DFT results

* gaseous WCpH, name: (cyclopentadienyl)hydridotungsten: ωB97M-V//ωB97X-D3(BJ) change in the cation's energy on relaxing from the neutral's geometry -0.24 eV, change in the anion's energy on relaxing from the neutral's geometry -0.02 eV
* gaseous Cu(NH2)(acac), name: (acetylacetonato)(amido)copper: ωB97M-V//ωB97X-D3(BJ) (remark: a ground state's spin is unsure; spin-contaminated) change in the cation's energy on relaxing from the neutral's geometry -0.27 eV
* gaseous SiCl(NMe2)3, name: chlorotris(dimethylamino)silane: ωB97M-V//ωB97X-D3(BJ) change in the cation's energy on relaxing from the neutral's geometry -0.68 eV
* gaseous BFI, name: fluoroiodoboron: ωB97M-V//ωB97X-D3(BJ) change in the cation's energy on relaxing from the neutral's geometry -1.39 eV, change in the anion's energy on relaxing from the neutral's geometry -1.01 eV
* gaseous ZrOI, name: iodooxozirconium: ωB97M-V//ωB97X-D3(BJ) change in the cation's energy on relaxing from the neutral's geometry -0.06 eV
* gaseous SnBrI2, name: bromodiiodotin: ωB97M-V//ωB97X-D3(BJ) change in the cation's energy on relaxing from the neutral's geometry -0.76 eV, change in the anion's energy on relaxing from the neutral's geometry -0.74 eV
* gaseous SeI3, name: selenium triiodide: ωB97M-V//ωB97X-D3(BJ) change in the cation's energy on relaxing from the neutral's geometry -0.78 eV, change in the anion's energy on relaxing from the neutral's geometry -0.77 eV
* gaseous GeMe2(SiH3), name: dimethyl(silyl)germanium: ωB97M-V//ωB97X-D3(BJ) change in the cation's energy on relaxing from the neutral's geometry -0.83 eV, change in the anion's energy on relaxing from the neutral's geometry -0.74 eV
* gaseous GeI, name: iodogermylidyne radical: ωB97M-V//ωB97X-D3(BJ) change in the cation's energy on relaxing from the neutral's geometry -0.08 eV, change in the anion's energy on relaxing from the neutral's geometry -0.19 eV
* gaseous YI2(OH), name: hydroxodiiodoyttrium: ωB97M-V//ωB97X-D3(BJ) change in the cation's energy on relaxing from the neutral's geometry (the cation is rearranged) -0.90 eV, change in the anion's energy on relaxing from the neutral's geometry -0.14 eV
* gaseous CH2FCHF, name: 1,2-difluoroethyl radical: ωB97M-V//ωB97X-D3(BJ) change in the cation's energy on relaxing from the neutral's geometry -1.02 eV, change in the anion's energy on relaxing from the neutral's geometry (the anion is in loosely held pieces) -1.73 eV
* gaseous Mo(allyl)(CO)2, name: (allyl)dicarbonylmolybdenum: ωB97M-V//ωB97X-D3(BJ) (remark: a ground state's spin is unsure) change in the cation's energy on relaxing from the neutral's geometry -0.65 eV, change in the anion's energy on relaxing from the neutral's geometry -0.25 eV